ScAuSi [F-43m]
functional: DFT-r2SCAN
relative energy of the ZrBeSi-type form: 2 meV per atom

ScNiAs [F-43m, No. 216]
functional: DFT-r2SCAN
relative energy of the ZrBeSi-type form: 54 meV per atom